Calculated properties

## rhodium monosilicide [Pnma, #62], Nb diffusion by exchange with a vacancy, on Rh's site, paired with a vacancy of Rh, axes b < a < c
PBEsol on r2SCAN geometries results
remark: the same calculation in r2SCAN missed its lab check; may not be converged with the cell's size; an upper bound
diffusion activation energy at constant vacancy concentration: 2.43 eV